formula & space group & case & theory & a-axis phonon thermal conductivity κ_ph [W/(m K)] & κ_L,b [W/(m K)] & phonon thermal conductivity parallel to c [W/(m K)] \\
\hline
tetragonal Ba2F2Mn2OSe2 & No. 139 & calculated at 300 K & r2SCAN & 2.7 & 2.7 & 1.5 \\